Calculated properties

Compound & System & Functional & Remark & net Bader charge of the tungsten atom in the ground state [e] & Q$_{Bader}$ of W (final state, incl. core-hole charge) [e] & Range (max − min) of W 4f7/2 shifts over like atoms in the initial-state approximation [eV] \\
\hline
clean W(110) surface & surface W atom (bonded to 10 W, and to Cl of the adsorbate; level with the adsorbate-free surface's top heavy atom; one of 5 alike) beside the adsorbed product of the step MoO2Cl* → MoO2* + Cl* (earlier: MoO2Cl2 dissociates at its bond to Cl), coverage 0.88 × 10¹⁴ cm⁻² & r2SCAN on r2SCAN+rVV10 geometries & the product may have lower forms & 0.11 & -0.45 & 0.14 \\